Calculated properties

Crystal & Space group & Method & Remark & Energy of mixing from AgCl and AgBr in the Fm-3m structure [meV/atom] \\
\hline
tetragonal Ag2BrCl & No. 123 & rSCAN & doubtful: it includes the strain energy of another functional's geometry & 5.502 \\